Calculated properties

crystal & system & method & remark & ε(+2/+1) − E_VBM, 4H-SiC [eV] \\
\hline
Si on C's site near the interface of SiO2 on the polar faces of 4H-SiC & 3.8 Å into the 4H-SiC from interface 1, the Si face, (0001), of 4H-SiC against SiO2, at a site bonded to 4 Si & HISS & one site in one model; one charge is only metastable; the same calculation in HSE06 missed its lab check & -0.19 \\